At the r²SCAN+rVV10 level, the removal of one surface atom as SrCl2(g) on initially bare SrO-terminated tetragonal SrTiO3(001) surface with 2 Cl in place of each of 7.4 O per nm² (1.21 nm² cell) (remark: not checked against measurements; a rebuilt layer, which a real surface needn't reach; an upper bound) shows an energy of removal at the most favourable site found, using surface ligands where any are needed of 4.05 eV.
According to DD-PBE0 on HSE06 geometries, substitutional Pd on the Si site (PdSi) in β-Si3N4 [P63/m] (charge -3, spin 1/2, about C1 symmetry, nucleus: Pd with 4 N at 2.01 to 2.26 Å and 1 Si at 2.41 Å, part of the defect and with the most spin) has a Voronoi spin population of the atom of 0.663 electrons.
According to r²SCAN+rVV10, the reaction Si-O + H2 → Si-H + H-O of one molecule with one Si-O bond in borosilicate glass (BSG) with 4 B atoms per 15 Si atoms (Si30B8O72 cell) (at one 1.62 Å bond picked as typical, with the attacked Si bonded to 4 O, and the leaving O to 2 Si at an angle of 136° to the bond, before the molecule comes) (remark: the glass is a bond-switching model) has a net atomic charge on the attacked Si (Bader) of 3.27 e and a Bader charge of the leaving oxygen of -1.63 e.
At the r²SCAN+rVV10 level, the band of the Si-O stretch of O bonded to Hf and Si (the lower in wavenumber of 2 such; one mode per cell) at the reacting site after the step O-H* + O-Hf(OH)3* → (O)2Hf(OH)2* + H2O (earlier: HfCl4 binds at O-H and loses Cl as HCl, then H2O replaces the grafted group's Cl with OH, releasing HCl (three times)) on amorphous SiO2 with 4.1 OH per nm² (1.5 nm² cell) (remark: one small patch, and a learned potential made the glass; the product may have lower forms) shows a mean bond length ⟨r⟩ of the stretching bonds of 1.603 Å, a bond-parallel Cartesian force constant k∥ between the two bonded atoms of 27.6 eV/Å² and a contribution of the assigned motion to the band of 72 %.
According to PBEsol, a C–N defect pair (CGe–NGe) in Ge (at the measured lattice, charge -1, C3v symmetry, local vibrational mode: the highest of 3, 2-fold degenerate) (remark: the cell may be too small) has a harmonic wavenumber for a supercell of 64 lattice sites with single-k-point sampling of 686 cm⁻¹.
According to PBEsol ΔSCF on r²SCAN+rVV10 geometries, a C atom (bonded to H and 2 C; one of 2 alike) of intact adsorbed thiophene on bare anatase-phase TiO2 (101) substrate (coverage 0.86 per nm²) (remark: not checked against measurements) has a core-level C 1s binding-energy shift (relative to C bonded to H and 2 C in gaseous thiophene) of -0.49 eV.
At the PBE0-D3(BJ)/SMD//B3LYP-D4 level, breaking of the Hf–O bond of cluster Hf(OH)3–OAl(OH)2(H2O) (model of doped or mixed HfO2) by H2O2 in water without cleaving the O–O bond of H2O2 (3 further explicit waters, etchant at 1 mol/L, an alternative to the lowest path found, a path on which the metal first binds the new group) (remark: this method missed its lab check; the metal has fewer neighbors than in many solids, so may react far more easily than its film; the metal may hold too few waters; ωB97M-V's barriers on metals are below measured ones; forms with a further bridge, which can be much lower, were left out) shows a ΔG‡(25 °C, largest rise from reactants or any earlier minimum) of 57.5 kJ mol⁻¹.
According to LC-ωPBE-D3(BJ)/SMD//B3LYP-D4, OH⁻-induced Si–H bond rupture in SiH(SiH3)2-H (a molecular model of silicon) in aqueous media (2 further explicit waters, etchant at 1 mol/L, associative path) (remark: this method missed its lab check; rough, as its top isn't a saddle) has a ΔG‡(25 °C, largest rise from reactants or any earlier minimum) of 58.3 kJ mol⁻¹ and a decadic logarithm of the Eyring–Polanyi rate per bond in s⁻¹ at 25 °C with etchant at 1 mol dm⁻³ of 2.6.
According to PBEsol on HSE06 geometries, a F–Hf defect pair (FO–HfY) in cubic Y2O3 (charge -1, spin 1/2, on the Y site with 6 O at a mean 2.28 Å, about C1 symmetry, nucleus: Y with 6 O at 2.23 to 2.36 Å, 3.76 Å from the atom with the most spin) has a Voronoi spin population of the atom of 0.112 electrons.
According to LC-ωPBE-D3(BJ)/SMD//B3LYP-D4, Si–O bond scission in Si(OSiH3)(OH)2-OSiH3, a molecular model of SiO2, via acidic hydrolysis with H3O⁺ in water (6 further explicit waters, etchant at 1 mol/L, an alternative to the lowest path found, associative path) (remark: this method missed its lab check; probably too high, as the hydronium must stay beside the bond) has a ΔG‡(25 °C, largest rise from reactants or any earlier minimum) of 82.0 kJ mol⁻¹.
At the PBEsol at r²SCAN's lattice level, a B–vacancy defect pair (BSi–VO) in zircon-type HfSiO4 (charge +1, Cs symmetry) shows an average distance between the defect B atom and 3 neighboring O atoms of 1.392 Å.
According to r²SCAN, V_C near the SiO2/4H-SiC(1-100) interface (5.6 Å into the 4H-SiC from interface 1, at a site bonded to 4 Si) (remark: one site in one model; the same calculation in HSE06 missed its lab check) has an effective correlation energy U_eff at charge state -1 of 0.17 eV.
At the ωB97M-V//ωB97X-D3(BJ) level, the gas-phase dissociative electron attachment e⁻ + Zr(OMe)4(PH3) → Zr(OMe)3(PH3)⁻ (as loosely held pieces) + OCH3 (remark: not checked against measurements) shows a thermodynamic threshold energy at 0 K of 4.48 eV.
At the optB88-vdW//rev-vdW-DF2 level, the reaction Rh(EtCp)(cod)* → Rh(cyclo[CCH2CH2CHCHCH2CH2CH])(EtCp)* + H* on Rh(211) precovered with 1.1 (EtCp) per nm² (1.78 nm² cell, cod: 1,5-cyclooctadiene) (remark: the same calculation in rev-vdW-DF2 missed its lab check on clean surfaces' barriers; an adsorbate's ring lies on the surface, and has nearly left its metal; DFT didn't follow the whole path) shows a reaction barrier measured from the adsorbed reactant of 0.62 eV.
At the r²SCAN level, an O atom (bonded to 1 In and 3 Zn; 3.17 Å from the defect) at an O vacancy holding one H (charge -1; as H on metal; the missing O was bonded to 1 In and 2 Zn; nearest metals Zn at 1.6 Å, Zn at 1.8 Å, In at 1.8 Å, Zn at 2.8 Å and In at 2.9 Å) in amorphous In-Ga-Zn oxide (In:Ga:Zn = 1:1:4) (remark: not checked against measurements; a learned potential made the glass; metals trap two of the electrons, and in HSE06 such forms are almost never as stable as charge +1; without the cell's charged background, about 0.2 eV higher per unit of positive charge; with the core hole its sign may differ) shows an initial-state O 1s core-level binding energy shift relative to the O average in the defect-free film of 0.16 eV and an initial-state contribution to the O 1s binding energy shift, referenced to the same atom with no defect present of -0.08 eV.
According to HSE06, a N–N defect pair (NO–NO) in InGaZnO4 [P2/m] (Ga and Zn ordered in rows, charge +1, spin 1/2, on the O site with 2 Ga and 2 Zn at a mean 1.99 Å and the O site with 2 Ga and 2 Zn at a mean 1.99 Å, about C2h symmetry, nucleus: N with 1 N at 1.39 Å, 1 Ga at 1.85 Å and 2 Zn at 2.27 to 2.29 Å, part of the defect and with the most spin, mean of 2 alike) (remark: the sign means little, as η is near 1) has an e²Qq/h (¹⁴N) of -3.32 MHz and a quadrupolar asymmetry parameter ηQ of 0.97.
According to r²SCAN, an O atom (bonded to 3 In and 1 Zn; 3.41 Å from the defect) at an O vacancy with one H 2.1 Å away (charge -1; as H on metal; the missing O was bonded to 3 In; the metals nearest to the vacant site are In at 1.7 Å, In at 1.8 Å, In at 2.2 Å, In at 3.6 Å and In at 3.9 Å) in amorphous In-Zn oxide (In:Zn = 5:1) (remark: not checked against measurements; a learned potential made the glass; the structure isn't a minimum in HSE06; metals trap two of the electrons, and in HSE06 such forms are almost never as stable as charge +1; without the cell's charged background, about 0.2 eV higher per unit of positive charge; with the core hole its sign may differ) has an initial-state O 1s core-level binding energy shift relative to the O average in the defect-free film of -0.26 eV and an initial-state contribution to the O 1s binding energy shift, referenced to the same atom with no defect present of -0.30 eV.
At the r²SCAN on r²SCAN+rVV10 geometries level, the reaction Ta-O + CH3OH → Ta-OCH3 + H-O of one molecule with one Ta-O bond in glassy Ta2O5 (at one 2.11 Å bond picked as typical, with the attacked Ta bonded to 6 O, and the leaving O to 3 Ta at angles of 104° and 127° to the bond) (remark: the same calculation in r2SCAN+rVV10 missed its lab check on reaction energies; a learned potential made the glass; other bonds change too; the search is unsure in glasses with a metal; the attacked bond doesn't fully break; includes a lasting rearrangement of the glass) shows an energy of reaction from the separated gas molecule and glass, negative when energetically favored of 2.06 eV.
According to rev-vdW-DF2//r²SCAN+rVV10, the reaction N-Ta(NtBu)(NEt2)2* + NH2 → N-Ta(NtBu)(NEt2)(NEtCHMe)* + NH3 (hydrogen abstraction by a radical; following N-H* + Ta(NtBu)(NEt2)3 → N-Ta(NtBu)(NEt2)2* + HNEt2; the grafted Ta is bonded to one N of the surface) on θ-TaN(0001) terminated by a full layer of NH at the sites of the next N layer (0.89 nm² cell) (remark: not checked against measurements; a structure isn't fully relaxed; its electronic state is in doubt) has a precursor-state adsorption energy before reaction (negative = bound) of -0.38 eV, a reaction energy after desorption of the gaseous product, relative to the separated reactants of -1.20 eV, an energy change from the separated reactants to the separated products, at the energetically preferred site found of -2.39 eV and an E(adsorbed products) − E(separated reactants), before desorption of -1.36 eV.
At the r²SCAN ΔSCF level, a Ca–N defect pair (CaHf–NO) in baddeleyite-type HfO2 (charge +3, on the O site with 3 Hf at 2.04 to 2.14 Å, atom: O with 1 N at 1.40 Å, 2 Hf at 2.21 to 2.44 Å and 1 Ca at 2.43 Å, 1.4 Å from the defect) (remark: such values missed their lab check) shows an O 1s XPS chemical shift vs. the equivalent site in the defect-free crystal of 3.32 eV, an O 1s core-level binding energy shift relative to the average over O sites in the perfect crystal of 3.08 eV, an initial-state contribution to the O 1s core-level shift relative to the same site in the perfect crystal of 3.09 eV and a final-state term of the O 1s CLS (referenced to the equivalent site in the defect-free bulk) of 0.23 eV.
At the r²SCAN level, H-free amorphous silicon oxycarbide (9% C) with one extra Ni atom (charge 0, mean over cells) (remark: the glass is a bond-switching model) shows an atoms-in-molecules charge of Ni at the migration TS of 0.02 e, a total magnetisation at the diffusion saddle point of 0.0 μ_B, a nearest-neighbour distance of Ni at the migration saddle point of 1.90 Å and an E_strain(TS) of the amorphous host, migration of 2.07 eV.
According to PBE0-D3(BJ)//ωB97X-D3(BJ), Rh(Me-amd)(CO)2(g) + Cl(g) → Rh(CH3NC(CH2)NCH3)(CO)2(g) + HCl(g) (Me-amd: N,N'-dimethylacetamidinate) (remark: the same calculation in ωB97M-V missed its lab check on activation energies; the saddle lies below the separated products) has a doublet TS enthalpy relative to isolated reactants (T = 298 K) of -47.0 kJ mol⁻¹.
At the r²SCAN level, an O atom (bonded to 3 Ga; 3.46 Å from the defect) (the lower in coupling of 2 such) at an O vacancy (charge +2; the missing O was bonded to 3 Ga; nearest metals Ga at 1.6 Å, Ga at 2.0 Å, Ga at 2.1 Å, Ga at 3.6 Å and Ga at 3.6 Å) in non-crystalline Ga2O3 (remark: such values missed their lab check; a learned potential made the glass; includes a lasting rearrangement of the glass) shows a nuclear quadrupole coupling constant C_Q of ¹⁷O of 6.04 MHz and a ηQ of 0.78.
According to r²SCAN with semicore states, an O atom (bonded to 1 In and 2 Ga at 1.90 to 2.09 Å) in amorphous In-Ga-O with In:Ga = 1:2 (defect-free, quenched sample 4) (remark: such values missed their lab check; a learned potential made the glass) has a nuclear quadrupole coupling constant C_Q of ¹⁷O of 5.19 MHz.